Compound, System, Method, Remark, Result
hydrogenated amorphous silicon carbon nitride (SiCN:H) with 39 at.% H (model composition Si36N22C28H54), "reaction Si-H + HCl → Si-Cl + H2 of one molecule with one Si-H bond, at one 1.49 Å bond picked for a low transition state, with the attacked Si bonded to 1 H, 1 N and 2 C, and the leaving H to 1 Si", r²SCAN+rVV10, the glass is a bond-switching model, "zero-point contribution to the precursor-state energy (referenced to the gas-phase molecule and pristine glass) 0.04 eV; ZPE correction to the TS energy (relative to the gas-phase molecule and the empty glass) 0.00 eV; ZPE-corrected minus uncorrected reaction energy (relative to the free gas and the empty glass, by-product released to the gas phase) -0.10 eV"
hydrogenated amorphous silicon carbon nitride (SiCN:H) with 21 at.% H (model composition Si46N32C26H28), "reaction Si-C + NH3 → Si-NH2 + H-C of one molecule with one Si-C bond, at one 1.96 Å bond picked for a low transition state, with the attacked Si bonded to 1 H and 3 C, and the leaving C to 4 Si at angles of 87°, 99° and 117° to the bond", r²SCAN+rVV10, the glass is a bond-switching model; this glass's gap and easiest reactions may be those of defects, zero-point contribution to the precursor-state energy (referenced to the gas-phase molecule and pristine glass) 0.06 eV; ZPE correction to the reaction energy (from the gas-phase molecule and pristine glass) 0.08 eV
fluorosilicate glass (SiOF) with 7% F (modelled as Si36F8O68), "reaction Si-F + HBr → Si-Br + HF of one molecule with one Si-F bond, at one 1.57 Å bond picked as typical, with the attacked Si bonded to 1 F and 3 O, and the leaving F to 1 Si", r²SCAN+rVV10, the glass is a bond-switching model, "zero-point contribution to the precursor-state energy (referenced to the gas-phase molecule and pristine glass) 0.03 eV; ZPE correction to the TS energy (relative to the gas-phase molecule and the empty glass) -0.01 eV; ZPE-corrected minus uncorrected reaction energy (relative to the free gas and the empty glass, by-product released to the gas phase) 0.04 eV"
a-SiOCN containing 11 at.% H (Si40O40N18C10H14 cell), "reaction Si-O + HF → Si-F + H-O of one molecule with one Si-O bond, at one 1.62 Å bond picked as typical, with the attacked Si bonded to 3 O and 1 N, and the leaving O to 2 Si at an angle of 120° to the bond", r²SCAN+rVV10, the glass is a bond-switching model, zero-point contribution to the precursor-state energy (referenced to the gas-phase molecule and pristine glass) 0.07 eV
amorphous GeS2, "reaction Ge-S + HF → Ge-F + H-S of one molecule with one Ge-S bond, at one 2.23 Å bond picked as typical, with the attacked Ge bonded to 4 S, and the leaving S to 2 Ge at an angle of 109° to the bond", r²SCAN+rVV10, a learned potential made the glass, zero-point contribution to the precursor-state energy (referenced to the gas-phase molecule and pristine glass) 0.06 eV; ZPE correction to the TS energy (relative to the gas-phase molecule and the empty glass) -0.05 eV; ZPE correction to the reaction energy (from the gas-phase molecule and pristine glass) 0.03 eV
organosilicate glass (SiCOH) with two methyl groups to three Si (modelled as Si27C18O45H54), "reaction Si-O + NH3 → Si-NH2 + H-O of one molecule with one Si-O bond, at one 1.61 Å bond picked as typical, with the attacked Si bonded to 4 O, and the leaving O to 2 Si at an angle of 145° to the bond", r²SCAN+rVV10, the glass is a bond-switching model, zero-point contribution to the precursor-state energy (referenced to the gas-phase molecule and pristine glass) 0.05 eV; ZPE correction to the TS energy (relative to the gas-phase molecule and the empty glass) 0.00 eV; ZPE correction to the reaction energy (from the gas-phase molecule and pristine glass) 0.08 eV
hydrogenated a-C containing 36 atom % H (C96H54 supercell), "reaction C=C + HF → C(F)-CH of one molecule with one C=C bond, at one 1.37 Å bond picked for a low product, with the attacked C bonded to 1 H and 2 C, and the double bond's other C to 3 C at angles of 108° and 127° to the bond", r²SCAN+rVV10, the glass is a bond-switching model, zero-point contribution to the precursor-state energy (referenced to the gas-phase molecule and pristine glass) 0.05 eV; ZPE correction to the TS energy (relative to the gas-phase molecule and the empty glass) -0.07 eV; ZPE correction to the reaction energy (from the gas-phase molecule and pristine glass) 0.17 eV
glassy phosphosilicate network of composition Si32P4O74 with 0.125 P atoms per Si, "reaction Si-O + HBr → Si-Br + H-O of one molecule with one Si-O bond, at one 1.63 Å bond picked for a low transition state, with the attacked Si bonded to 4 O, and the leaving O to 2 Si at an angle of 126° to the bond", r²SCAN+rVV10, the glass is a bond-switching model, zero-point contribution to the precursor-state energy (referenced to the gas-phase molecule and pristine glass) 0.05 eV
amorphous phase of Si2N2O, "reaction Si-N + H2 → Si-H + H-N of one molecule with one Si-N bond, at one 1.73 Å bond picked as typical, with the attacked Si bonded to 1 O and 3 N, and the leaving N to 3 Si at angles of 86° and 119° to the bond", r²SCAN+rVV10, a learned potential made the glass, zero-point contribution to the precursor-state energy (referenced to the gas-phase molecule and pristine glass) 0.18 eV
organosilicate glass (SiCOH) with CH2 as a quarter of its bridges (modelled as Si32C16O48H32), "reaction Si-C + H2O → Si-OH + H-C of one molecule with one Si-C bond, at one 1.86 Å bond picked for a low transition state, with the attacked Si bonded to 3 O and 1 C, and the leaving C to 2 H and 2 Si at angles of 110°, 110° and 112° to the bond", r²SCAN+rVV10, the glass is a bond-switching model, zero-point contribution to the precursor-state energy (referenced to the gas-phase molecule and pristine glass) 0.06 eV; ZPE correction to the TS energy (relative to the gas-phase molecule and the empty glass) -0.03 eV; ZPE correction to the reaction energy (from the gas-phase molecule and pristine glass) 0.11 eV
"silicon oxycarbide (amorphous, 9 at% C, 0 at% H, model formula Si42C10O64)", "reaction Si-C + NH3 → Si-NH2 + H-C of one molecule with one Si-C bond, at one 1.94 Å bond picked for a low transition state, with the attacked Si bonded to 3 O and 1 C, and the leaving C to 4 Si at angles of 106°, 110° and 114° to the bond", r²SCAN+rVV10, the glass is a bond-switching model, zero-point contribution to the precursor-state energy (referenced to the gas-phase molecule and pristine glass) 0.14 eV; ZPE correction to the TS energy (relative to the gas-phase molecule and the empty glass) 0.06 eV; ZPE correction to the reaction energy (from the gas-phase molecule and pristine glass) 0.11 eV
"a-SiOₓ (x = 1.5, Si44O66 model)", "reaction Si-O + HF → Si-F + H-O of one molecule with one Si-O bond, at one 1.63 Å bond picked as typical, with the attacked Si bonded to 3 O and 1 Si, and the leaving O to 2 Si at an angle of 146° to the bond", r²SCAN+rVV10, the glass is a bond-switching model, zero-point contribution to the precursor-state energy (referenced to the gas-phase molecule and pristine glass) 0.07 eV; ZPE correction to the TS energy (relative to the gas-phase molecule and the empty glass) 0.04 eV; ZPE correction to the reaction energy (from the gas-phase molecule and pristine glass) 0.10 eV